Calculated properties

Ba4P2O in I4/mmm by r2SCAN meta-GGA -> shear modulus G 23 GPa, Young's modulus 59 GPa